InAlSb2 (indium aluminum antimonide) in R3m / DFT (PBEsol) / shear modulus (Hill average): 24.43 GPa / Young's modulus (Hill average): 62.65 GPa / elastic constant C11: 84.84 GPa / elastic constant C12: 31.68 GPa / elastic constant C13: 26.97 GPa
InGaN2 (indium gallium nitride) in R3m, -1.5% [0001] uniaxial strain / DFT (PBEsol) / shear modulus (Hill average): 69.07 GPa / Young's modulus (Hill average): 181.3 GPa / elastic constant C11: 266.6 GPa / elastic constant C12: 105.5 GPa / elastic constant C13: 98.20 GPa
rock-salt PbTe in Fm-3m / DFT-LDA / shear modulus (Hill average): 31.23 GPa / Young's modulus (Hill average): 77.24 GPa / elastic constant C11: 138.7 GPa / elastic constant C12: 3.95 GPa / elastic constant C44: 17.58 GPa [experimental value: shear modulus 21.1 GPa (300 K, from measured sound speeds, ultrasonic pulse-echo), Young's modulus 56.9 GPa, C11 107.95 GPa (altaite, 298 K), C12 7.7 GPa (300 K), C44 13.43 GPa (altaite, 298 K)]
pyrite-type OsSe2 / PET-OMAD-S (machine-learned potential) / shear modulus (Hill average): 98.42 GPa / Young's modulus (Hill average): 244.9 GPa / elastic constant C11: 325.0 GPa / elastic constant C12: 76.72 GPa / elastic constant C44: 84.22 GPa / Poisson's ratio (Hill average): 0.244
Li4Zn4PN3 in P-43m / PET-OMAD-S (machine-learned potential) / shear modulus (Hill average): 68.41 GPa / Young's modulus (Hill average): 167.3 GPa / highest zone-centre vibration of the computed cell: 583.6 cm⁻¹ / energy of mixing from LiZnP and LiZnN in the F-43m structure: 95.19 meV/atom / Poisson's ratio (Hill average): 0.223 / longitudinal speed of sound in a polycrystal: 6.467 km/s
ScInGaN3 (scandium indium gallium nitride) in P3m1 / PET-MAD-S 1.6+D3(BJ) (machine-learned potential) / shear modulus (Hill average): 110.3 GPa / Young's modulus (Hill average): 284.3 GPa / elastic constant C11: 403.1 GPa / elastic constant C12: 160.8 GPa / elastic constant C13: 113.0 GPa / elastic constant C33: 436.5 GPa
SiSn in P-6m2, under biaxial strain of +1.5% in the (0001) plane / DFT (PBEsol) / shear modulus (Hill average): 35.01 GPa / Young's modulus (Hill average): 86.65 GPa / elastic constant C11: 105.3 GPa / elastic constant C12: 32.25 GPa / elastic constant C13: 22.72 GPa / elastic constant C33: 130.1 GPa
CuAu-I AlGaAs2 / DFT (PBEsol) / shear modulus (Hill average): 40.91 GPa / Young's modulus (Hill average): 102.9 GPa / highest zone-centre vibration of the computed cell: 367.6 cm⁻¹ / energy of mixing from GaAs and AlAs in the F-43m structure: 4.447 meV/atom / Poisson's ratio (Hill average): 0.258 / longitudinal speed of sound in a polycrystal: 5.285 km/s
TaVWC2 (tantalum vanadium tungsten carbide) in R3m / PET-OMat-S (machine-learned potential) / shear modulus (Hill average): 137.3 GPa / Young's modulus (Hill average): 352.0 GPa / elastic constant C11: 458.6 GPa / elastic constant C12: 142.2 GPa / elastic constant C13: 192.3 GPa / elastic constant C33: 450.9 GPa
TiSi3C4 in P-4m2 / PET-OMat-S (machine-learned potential) / shear modulus (Hill average): 84.78 GPa / Young's modulus (Hill average): 221.2 GPa / elastic constant C11: 407.1 GPa / elastic constant C12: 32.63 GPa / elastic constant C13: 122.3 GPa / elastic constant C33: 330.8 GPa
SrMg3O4 (strontium magnesium oxide) in Pm-3m / PBE+D3(BJ) / shear modulus (Hill average): 90.42 GPa / Young's modulus (Hill average): 219.4 GPa / Poisson's ratio (Hill average): 0.213 / longitudinal speed of sound in a polycrystal: 7.962 km/s / transverse speed of sound in a polycrystal: 4.805 km/s / elastic Debye temperature: 692.8 K
SrCa intermetallic in P4/mmm / DFT (PBEsol) / shear modulus (Hill average): 6.82 GPa / Young's modulus (Hill average): 17.72 GPa / highest zone-centre vibration of the computed cell: 141.5 cm⁻¹ / energy of mixing from Ca and Sr in the Fm-3m structure: 15.98 meV/atom / Poisson's ratio (Hill average): 0.299 / longitudinal speed of sound in a polycrystal: 3.215 km/s